LAK + Boltzmann transport with a constant mean free path predicts that P₃Pd₃Sr₂ in Immm (r²SCAN geometry, a < b < c setting) (remark: the same calculation in r2SCAN missed its lab check; a component's sign depends on the scattering that is assumed; so anisotropic that a polycrystal's value can lie far from the mean) has a normal Hall coefficient at 295 K (low field along a, negative for n-type conduction) of 5.12 ×10⁻¹⁰ m³/C, an ordinary low-field Hall coefficient RH for B ∥ b at 295 K (negative for electrons) of 11.4 ×10⁻¹⁰ m³/C, a 295 K low-field ordinary Hall coefficient (B along c, electrons negative, holes positive) of 1.05 ×10⁻¹⁰ m³/C and an ordinary Hall coefficient R0 in the weak-field limit at 295 K, averaged over directions (negative for electron-like carriers) of 5.86 ×10⁻¹⁰ m³/C.
HSE06 + Boltzmann transport with a constant mean free path gives LuNiSn4 in Cmmm (r2SCAN structure, axes a < c < b) (remark: the same calculation in r2SCAN missed its lab check; a component's sign depends on the scattering that is assumed; so anisotropic that a polycrystal's value can lie far from the mean) a normal Hall coefficient at 295 K (low field along a, negative for n-type conduction) of 0.117 ×10⁻¹⁰ m³/C, an ordinary low-field Hall coefficient RH for B ∥ b at 295 K (negative for electrons) of -0.852 ×10⁻¹⁰ m³/C, a 295 K low-field ordinary Hall coefficient (B along c, electrons negative, holes positive) of 5.26 ×10⁻¹⁰ m³/C and an ordinary Hall coefficient R0 in the weak-field limit at 295 K, averaged over directions (negative for electron-like carriers) of 1.51 ×10⁻¹⁰ m³/C.
LAK + Boltzmann transport with a constant mean free path predicts that AuTl₂ in I4/mcm (DFT-r2SCAN optimised crystal structure) (remark: the same calculation in r2SCAN missed its lab check) has a normal Hall coefficient at 295 K (low field along a, negative for n-type conduction) of -3.17 ×10⁻¹⁰ m³/C, a 295 K low-field ordinary Hall coefficient (B along c, electrons negative, holes positive) of -0.922 ×10⁻¹⁰ m³/C and an ordinary Hall coefficient R0 in the weak-field limit at 295 K, averaged over directions (negative for electron-like carriers) of -2.42 ×10⁻¹⁰ m³/C.
r²SCAN + SOC + Boltzmann transport with a constant relaxation time gives La₁₀O₃Si₈ in P6/mmm (DFT-r2SCAN optimised crystal structure) (remark: the same calculation in r2SCAN missed its lab check on Hall coefficients for a constant mean free path) a normal Hall coefficient at 295 K (low field along a, negative for n-type conduction) of 0.204 ×10⁻¹⁰ m³/C, a 295 K low-field ordinary Hall coefficient (B along c, electrons negative, holes positive) of -6.47 ×10⁻¹⁰ m³/C and an ordinary Hall coefficient R0 in the weak-field limit at 295 K, averaged over directions (negative for electron-like carriers) of -2.02 ×10⁻¹⁰ m³/C.
r²SCAN + Boltzmann transport with a constant relaxation time predicts that LaPd2Ga in Pnma (r2SCAN structure, axes c < b < a) (remark: this method missed its lab check on Hall coefficients for a constant mean free path; a component's sign depends on the scattering that is assumed) has a normal Hall coefficient at 295 K (low field along a, negative for n-type conduction) of 6.17 ×10⁻¹⁰ m³/C, an ordinary low-field Hall coefficient RH for B ∥ b at 295 K (negative for electrons) of 1.41 ×10⁻¹⁰ m³/C, a 295 K low-field ordinary Hall coefficient (B along c, electrons negative, holes positive) of 5.03 ×10⁻¹⁰ m³/C and an ordinary Hall coefficient R0 in the weak-field limit at 295 K, averaged over directions (negative for electron-like carriers) of 4.20 ×10⁻¹⁰ m³/C.
r²SCAN + Boltzmann transport with a constant mean free path predicts that CLa₃Tl in Pm-3m (DFT-r2SCAN optimised crystal structure) (remark: this method missed its lab check; the bands' parts of the mean Hall coefficient nearly cancel, so unequal scattering could change even its sign) has a normal Hall coefficient at 295 K (low field, negative for n-type conduction) of 6.89 ×10⁻¹⁰ m³/C.
LAK + Boltzmann transport with a constant mean free path gives CGe₃Lu₅ in P6₃/mcm (DFT-r2SCAN optimised crystal structure) (remark: the same calculation in r2SCAN missed its lab check; so anisotropic that a polycrystal's value can lie far from the mean) a normal Hall coefficient at 295 K (low field along a, negative for n-type conduction) of 11.0 ×10⁻¹⁰ m³/C, a 295 K low-field ordinary Hall coefficient (B along c, electrons negative, holes positive) of -15.6 ×10⁻¹⁰ m³/C and an ordinary Hall coefficient R0 in the weak-field limit at 295 K, averaged over directions (negative for electron-like carriers) of 2.12 ×10⁻¹⁰ m³/C.
HSE06 + Boltzmann transport with a constant mean free path gives CRu₃Sc in Pm-3m (DFT-r2SCAN optimised crystal structure) (remark: the same calculation in r2SCAN missed its lab check) a normal Hall coefficient at 295 K (low field, negative for n-type conduction) of 1.48 ×10⁻¹⁰ m³/C.
r²SCAN + Boltzmann transport with a constant relaxation time predicts that CrB-type ScSi (relaxed using the r2SCAN functional, c the shortest axis and b the longest) (remark: this method missed its lab check on Hall coefficients for a constant mean free path; so anisotropic that a polycrystal's value can lie far from the mean) has a normal Hall coefficient at 295 K (low field along a, negative for n-type conduction) of 0.459 ×10⁻¹⁰ m³/C, an ordinary low-field Hall coefficient RH for B ∥ b at 295 K (negative for electrons) of 3.42 ×10⁻¹⁰ m³/C, a 295 K low-field ordinary Hall coefficient (B along c, electrons negative, holes positive) of 8.10 ×10⁻¹⁰ m³/C and an ordinary Hall coefficient R0 in the weak-field limit at 295 K, averaged over directions (negative for electron-like carriers) of 3.99 ×10⁻¹⁰ m³/C.
r²SCAN + Boltzmann transport with a constant relaxation time predicts that AlZr₃ in Pm-3m (DFT-r2SCAN optimised crystal structure) (remark: this method missed its lab check on Hall coefficients for a constant mean free path; the mean Hall coefficient's sign depends on the scattering that is assumed) has a normal Hall coefficient at 295 K (low field, negative for n-type conduction) of 2.05 ×10⁻¹⁰ m³/C.
LAK + Boltzmann transport with a constant relaxation time predicts that tetragonal Ge₂LaPt₂ (DFT-r2SCAN optimised crystal structure) (remark: the same calculation in r2SCAN missed its lab check on Hall coefficients for a constant mean free path; so anisotropic that a polycrystal's value can lie far from the mean) has a normal Hall coefficient at 295 K (low field along a, negative for n-type conduction) of 3.30 ×10⁻¹⁰ m³/C, a 295 K low-field ordinary Hall coefficient (B along c, electrons negative, holes positive) of -1.04 ×10⁻¹⁰ m³/C and an ordinary Hall coefficient R0 in the weak-field limit at 295 K, averaged over directions (negative for electron-like carriers) of 1.86 ×10⁻¹⁰ m³/C.
HSE06 + Boltzmann transport with a constant mean free path gives As₂BaCu₂ in I4/mmm (DFT-r2SCAN optimised crystal structure) (remark: the same calculation in r2SCAN missed its lab check) a normal Hall coefficient at 295 K (low field along a, negative for n-type conduction) of 1.30 ×10⁻¹⁰ m³/C, a 295 K low-field ordinary Hall coefficient (B along c, electrons negative, holes positive) of 1.21 ×10⁻¹⁰ m³/C and an ordinary Hall coefficient R0 in the weak-field limit at 295 K, averaged over directions (negative for electron-like carriers) of 1.27 ×10⁻¹⁰ m³/C.